RPBE on rescaled rev-vdW-DF2 geometries predicts that substitutional Mo at a site 1.2 Å below the Rh(110) surface (remark: the same calculation in rev-vdW-DF2 missed its lab check on pure metals) has an E_f(Mo_Rh) with respect to solid Mo and Rh of -1.11 eV and a seg. energy (ref. like site at depth 5.2 Å, negative favors this site) of -0.13 eV.